Computed values

## Ti2Ni2GeSi (Pmc21), (110) surface, 9.7 Å film
PBEsol results
work function: 5.1 eV

## SnGe5Si2 (I-4)
PBEsol results
volume: 23 Å³/atom

## CaPd₁₂Sn₃ (No. 123)
r²SCAN+SOC results
formation energy: -0.5 eV/atom

## In2SSe2 (C2/m), sheet, 1 layer
LDA results
mean electron effective mass: 0.20 m_e